SevenNet-0 (machine-learned potential) predicts that Hf2Sn2S3TeSe4 (Pm) (remark: doubtful: it includes the strain energy of another functional's geometry) has a heat of formation of -0.86 eV per atom.
RPBE gives In₂Ga₂TeSe₃ (Fmm2, #42) (remark: doubtful: it includes the strain energy of another functional's geometry) a heat of formation of -0.37 eV per atom.